HSE06 hybrid DFT gives Ga7As3Sb4 (Cm) a computed electronic band gap of 0.66 eV.